Computed values

| Formula | Symmetry | System | Functional | E − E(C2/m order, 71% unlike pairs) [meV atom⁻¹] |
|---|---|---|---|---|
| CsRbPdSe$_{2}$ | C2/m | C2/m chemical order, 36% hetero-pairs | HSE | -3.380 |